First-principles data

crystal, symmetry, system, method, result
Ru₃Nb, "Pmm2, orthorhombic", -, r²SCAN, "density of states within about 0.2 eV of the Fermi level 0.980 states/eV per atom; mean Fermi velocity 3.912 10⁵ m/s; Drude plasma energy (mean over directions) 6.021 eV; resistivity times mean free path, ρλ (mean over directions) 6.947 10⁻¹⁶ Ω m²; energy relative to the P63/mmc structure 61.05 meV/atom"
SnSi₆C, "P3m1, trigonal", at a pressure of 15 GPa, GGA-PBEsol, theoretical band gap 0.00 eV